DFT results

interstitial F at the coincidence interface of C54 TiSi2(001) with Ru(0001), interfacial solute concentration 1 atom per 0.79 nm², surface meshes matched 1:3, azimuthal rotation 29.9°, epitaxial strains in Ru of 2% and 1.4%, Miller indices for a < b < c by r²SCAN (remark: not checked against measurements; an idealized interface, with no sites tried inside the Ru; the conductor would break within itself first) => free-surface segregation energy from an interstitial site in bulk TiSi2 (negative if bound) (solute on the Ru fracture surface) -3.05 eV
interstitial B at the coincidence interface of C54 TiSi2(001) with Ta-terminated WC-type TaN(0001), one solute atom per 1.38 nm², matched at 7:19 surface cells, rotated by 4.2°, TaN strained by -1.2% and -1.8%, with a the shortest axis and c the longest by r²SCAN (remark: not checked against measurements; an idealized interface, with no sites tried inside the TaN; the host has moments that may be an artifact; the conductor would break within itself first) => free surface segregation energy, bulk TiSi$_2$ interstitial site → TiSi$_2$ fracture surface (negative when surface-bound) -1.11 eV
H_i at the C54-TiSi$_2$(001)/TiN(111) CSL interface (Ti-terminated TiN), 1 solute atom/1.38 nm², supercell matching 7:19 surface cells, rotation θ = 4.2°, ε(TiN) = -3.1%, -3.6%, with a < b < c by r²SCAN (remark: not checked against measurements; an idealized interface, with no sites tried inside the TiN; may not be fully relaxed; the host has moments that may be an artifact; the interface was relaxed in a higher electronic state; the conductor would break within itself first) => free surface segregation energy, bulk TiSi$_2$ interstitial site → TiSi$_2$ fracture surface (negative when surface-bound) -0.78 eV